| crystal | space group | system | theory | remark | result |
|---|---|---|---|---|---|
| monoclinic Ta2Li | P21/m, no. 11 | at 20 GPa | HSE06 | - | min. optical phonon freq. at Γ (imag. as negative) 65.87 1/cm |
| trigonal TlPbGaCl6 | P3, no. 143 | - | PET-MAD-S 1.6 (machine-learned potential) | - | isotropic shear modulus μ (Hill approximation) 5.49 GPa; Young's modulus E in the Hill approximation 14.74 GPa; C11 43.75 GPa; C12 20.77 GPa; C13 4.57 GPa; C33 16.70 GPa |
| orthorhombic LiGaSeS | I212121, no. 24 | +1.5% biaxial strain in the (001) plane, other dimensions held | CHGNet 0.3.0 (machine-learned potential) | - | min. optical phonon freq. at Γ (imag. as negative) 50.70 1/cm |
| tetragonal CsKPdBr4 | I-4m2, no. 119 | - | AM05 | - | electron band mass 1.17 mₑ |
| Ag2ZnSiSe4 | I-4 | - | HSE06 | - | calculated electronic band gap 1.97 eV |
| CaAg2GaGe | I4mm | - | PBEsol | without LO-TO splitting | top zone-centre optical mode 236 1/cm |
| trigonal Ba3Fe2PbSe9 | P-3m1, no. 164 | - | PBEsol | - | isotropic aggregate V_S 0.959 km s⁻¹; Debye temperature Θ_D from the average sound velocity 108.4 K |
| Sr2FeCuO6 | R-3 | - | MVS | - | N(E) within ~0.2 eV of E_F 0.459 states/eV per atom; spin polarisation in the vicinity of the Fermi level -49.42 %; largest single-site spin moment (m_max) 2.915 μ_B |
| tetragonal ZrCu2Si2 | I4/mmm, no. 139 | - | r2SCAN | - | phonon-limited basal-plane resistivity at 300 K 24.50 μΩ cm; phonon resistivity ρ_ph parallel to c at T = 300 K 29.36 μΩ cm; EPC constant λ 0.252; conduction-electron mean free path at 300 K 14.74 nm |
| tetragonal KRb3Sr4Bi4 | I4mm, no. 107 | - | HSE06 | - | calculated min. direct gap 1.223 eV |
| tetragonal V2AuCu | P4/mmm, no. 123 | - | PBEsol | - | electrical resistivity at 300 K 21.5 μΩ cm |
| hexagonal Ca2Cu2PAs | P-6m2, no. 187 | +0.8% uniaxial strain along [1-100] | r2SCAN | without LO-TO splitting | top zone-centre optical mode 267 1/cm |